DFT results

* polar orthorhombic (Pca21) ZrO2 with Ca on 3.12% of the cation sites and compensating vacancies on 1.56% of the O sites, (001) film at +2% biaxial strain, one quasi-random Zr31CaO63 cell, uniform polarization reversal with oxygen crossing the cation planes, through Pbcm: DFT-PBEsol (remark: not checked against measurements) transition-state energy for polarization switching, relative to the initial polar state 140.3 meV per formula unit, reaction energy of polarization switching, E_final − E_initial, without dopant rearrangement 0.0 meV per formula unit, P_s along c (ΔP/2) 68.0 μC/cm²
* N on O's site in amorphous In-Ga-Zn oxide (In:Ga:Zn = 5:1:6), at an O site originally bonded to In at 1.99 Å, In at 2.19 Å, In at 2.20 Å, In at 2.24 Å, Fermi level at the conduction band minimum, against ½N2 and ½O2: HSE06 (relaxed in HSE06) (remark: a learned potential made the glass; not checked against measurements, and a related check on crystals missed; one site in one model) E_f (q = +1) 5.39 eV, E_f (q = 0) 4.79 eV, E_f (q = -1) 3.36 eV
* InGaZnO4 in P2/m, Si on Ga's site next to interstitial O, Ga and Zn ordered in rows, charge 0, spin 1/2, about C1 symmetry, nucleus: O with 2 Ga at 1.82 to 2.11 Å and 2 Zn at 1.98 to 2.00 Å, 2.53 Å from the atom with the most spin: r2SCAN on HSE06 geometries (remark: this charge is never the stable one) electric quadrupole interaction constant eQV_zz/h of O-17 -2.05 MHz, Voronoi atomic spin population ρ 0.021 electrons
* vacancy-compensated Y-doped Pca2₁ Hf₀.₅Zr₀.₅O₂, Y on 6.25% of cation sites and vacancies on 1.56% of O sites, (111) film at -1% biaxial strain, one quasi-random Hf15Zr15Y2O63 cell, lowest unconstrained path found for polarization reversal in 32 formula units: r2SCAN+rVV10 transition-state cell volume normalized per cation site 33.56 Å3, calculated band gap E_g (at the transition state) 4.20 eV